1. cubic ordered Hg$_{0.25}$Cd$_{0.75}$Se (P$\bar{4}$3m), same cell size and shape as HgZn$_3$Se$_4$: PET-OMat-S (machine-learned potential) (remark: without LO-TO splitting) highest phonon wavenumber at q = 0 (without LO–TO splitting) 236 cm-1